Calculated properties

compound  system  theory  remark  E(+2/+1) − EV in terms of the 4H-SiC valence band edge [eV]  E(+1/0) − EV in terms of the 4H-SiC valence band edge [eV]
C dangling bond (backed by three Si, a C adatom over a second-layer C) with B in place of the C near the interface of SiO2 on the polar faces of 4H-SiC  0.4 Å into a-SiO2 from interface 1 (a-SiO2 on Si-face (0001) 4H-SiC)  HISS  one site in one model; a metastable level in HSE06; the same calculation in HSE06 missed its lab check  0.51  0.35